Simulation summary

Compound  Symmetry  Method  Result
Eu₃OsO₇  Cmcm  r²SCAN  enthalpy of formation -2.60 eV atom⁻¹
geikielite (MgTiO₃)  R3̄  r²SCAN  in-plane (ab) electron effective mass 4.1 m0; me* along c 13 m0